DFT results

Crystal & Case & Method & Remark & Result \\
\hline
MgZnO2 (Pmc21) with Ce on 12.5% of the Mg sites (2.6×10²¹ cm⁻³) & ordered alloy, periodic array of neutral dopants, at the undoped r2SCAN lattice, no spin-orbit coupling & HSE06 on r2SCAN geometries & not checked against measurements & height of the Fermi level above the conduction band bottom in the undoped crystal with the same free-electron density and a uniform neutralising background 1.692 eV \\
c-SrTiO3:Cl (Pm-3m) with Cl_O on 2.08% of O sites, 1.0×10²¹ cm⁻³ & neutral dopants in a periodic supercell, undoped r2SCAN lattice parameters, without SOC & TASK on r2SCAN geometries & not checked against measurements; forms that distort the whole host were lower & EF relative to the CB edge (undoped host, rigid bands, equal number of added electrons) 0.137 eV; DOS at the Fermi level in the rigid-band approximation (undoped host, same electron density) 1.5e+22 per eV per cm³ \\